Computed values

When a B atom (in a molecule with no bond to the surface; bonded to 3 O) of intact adsorbed B(OEt)3 on low-cristobalite SiO$_{2}$ (101) facet terminated by single silanols at 4.9/nm² (at a coverage of 0.61/nm²) is calculated with r2SCAN+rVV10, the shortest bond length B-O is 1.36 Å, the longest bond length B-O is 1.37 Å and the height above the adsorbate-free surface's top heavy atom is 2.1 Å.